Simulation summary

We ran HSE06+D3 on rhombohedral ordered BiSbTe₁.₅Se₁.₅ (R3m) and found that its theoretical Eg (direct) is 0.37 eV, its theoretical density is 7.40 g cm⁻³ and its decomposition energy (negative if stable) is 1 meV/atom.